First-principles data

- α-cristobalite SiO2(101) with 4.9 single Si-OH groups per nm², etch step (*O)3SiF + CH2F2(g) → (*O)2SiF2 + *OCH2F (CH2F2 breaking the Si-O back bond), A = 1.63 nm² per surface cell: transition-state theory on RPBE//r²SCAN+rVV10 (remark: r2SCAN+rVV10 missed its lab check on barriers) log10 r (r in s⁻¹ per free site) from the gas phase at 1 Torr, 25 °C -48.6, log10 r (r in s⁻¹ per free site) from the gas phase at 1 Torr, 250 °C -27.1, log10 r (r in s⁻¹ per free site) from the gas phase at 1 Torr, 600 °C -15.4
- reduced-density amorphous InGaZnO4 (ρ = 5.53 g cm⁻³), O atom (neighbours Ga at 1.82 Å (which has 4 O), In at 2.05 Å (5 O), In at 2.25 Å (4 O); 3.21 Å from the defect) at an O vacancy holding one H (charge -1; as H on metal; the missing O was bonded to 2 In and 1 Ga; nearest metals In at 1.9 Å, Ga at 1.9 Å, In at 2.1 Å, Zn at 3.9 Å and Zn at 3.9 Å): r²SCAN ΔSCF (remark: not checked against measurements; a learned potential made the glass; metals trap two of the electrons, and in HSE06 such forms are almost never as stable as charge +1; without the cell's charged background, about 0.2 eV higher per unit of positive charge) O 1s core-level binding energy shift relative to the O average in the defect-free film -0.69 eV
- surface reaction Ru(acac)2(ads) → Ru(CH3C(O)CHC(CH2)O)(acac)(ads) + H(ads) on Ru(10-15), acac: acetylacetonate: r²SCAN+rVV10//rev-vdW-DF2 (remark: the same calculation in rev-vdW-DF2 missed its lab check) energy barrier for the surface reaction from the adsorbed initial state 0.29 eV
- clean monoclinic HfO2(-111), ordered monolayer of the phosphonic acid C11H26NO3P (R-PO(OH)2 → RPO3H* + H*, R = 11-aminoundecyl, H* on a surface anion), 4.58 molecules per square nanometre, with 2 in the computational cell: rev-vdW-DF2 (remark: this kind of calculation missed its lab check; such tilts were far too large; a proton has passed between the heads, so the equation gives their average form) average chain tilt angle with respect to the surface normal 35.5 degrees